compound & case & functional & remark & orders of magnitude by which uptake on W(110) is faster than on Si3N4 at 250 °C & orders of magnitude by which uptake on W(110) is faster than on Si3N4 at 400 °C & orders of magnitude by which uptake on W(110) is faster than on Si3N4 at 550 °C \\
\hline
adsorbate-free W(110) against non-crystalline Si3N4 with 4.3 NH2 and 4.3 NH per square nanometre & initial uptake of WCl5 after the inhibitor bis(dimethylamino)dimethylsilane (100 Pa; a full layer wherever it stays), precursor partial pressure 10 Pa & transition-state theory on rev-vdW-DF2//r2SCAN+rVV10 (no better than guessing on published processes) & this method missed its lab check on sticking probabilities; first steps on ideal surfaces, not a film's selectivity; one patch of a glass that a learned potential made; the slab has a lower form; this approach missed its lab check on selectivity; uptake on W(110) is rough & 0.0 & 0.0 & 0.0 \\